rhombohedral Nd<sub>6</sub>TcO<sub>12</sub> in R-3 by HSE06 (remark: 4f levels left out) → calculated bandgap energy 1.63 eV
PbPtO3 in Fd-3m by r²SCAN → calculated bandgap energy 0.00 eV